Task: estimate the HSE06+SOC result for the interface of Zn0.3125Cd0.6875S with ZnSe grown on GaAs(001).
Answer: conduction-band offset (ZnSe minus Zn0.3125Cd0.6875S) 0.566 eV, valence-band offset (Zn0.3125Cd0.6875S minus ZnSe) -0.601 eV, calculated band gap of Zn0.3125Cd0.6875S 2.353 eV and calculated band gap of ZnSe 2.318 eV

Q: What does HSE06+SOC give for the interface of InAs0.125P0.875 with In0.5Al0.5As grown on InP(001)?
A: The conduction-band offset (In0.5Al0.5As minus InAs0.125P0.875) is 0.280 eV, the valence-band offset (InAs0.125P0.875 minus In0.5Al0.5As) is -0.085 eV, the calculated band gap of InAs0.125P0.875 is 1.234 eV and the calculated band gap of In0.5Al0.5As is 1.429 eV.

Task: estimate the HSE06+SOC result for the interface of AlP0.5625Sb0.4375 with In0.75Ga0.25P grown on InP(110).
Answer: conduction-band offset (In0.75Ga0.25P minus AlP0.5625Sb0.4375) -0.408 eV, valence-band offset (AlP0.5625Sb0.4375 minus In0.75Ga0.25P) 0.281 eV, calculated band gap of AlP0.5625Sb0.4375 1.389 eV and calculated band gap of In0.75Ga0.25P 1.262 eV

Q: What does HSE06+SOC give for AlAs0.0625P0.9375/Al0.1875Ga0.8125P on AlAs0.0625P0.9375(001)?
A: The conduction-band offset (Al0.1875Ga0.8125P minus AlAs0.0625P0.9375) is 0.429 eV, the valence-band offset (AlAs0.0625P0.9375 minus Al0.1875Ga0.8125P) is -0.463 eV, the calculated band gap of AlAs0.0625P0.9375 is 2.207 eV and the calculated band gap of Al0.1875Ga0.8125P is 2.172 eV.